Calculated properties

crystal; space group; system; theory; surface energy γ [J/m2]
Rb3KLi2Fe2F12; R3m; (11-20) surface; r2SCAN; 0.37
cubic MnRh2O4; Fd-3m; (311) surface; r2SCAN+U; 1.73
tetragonal CdIn; P4/mmm; (211) surface; r2SCAN+rVV10; 0.61
monoclinic Au2SnS2; P21/c; (10-1) surface; r2SCAN; 0.11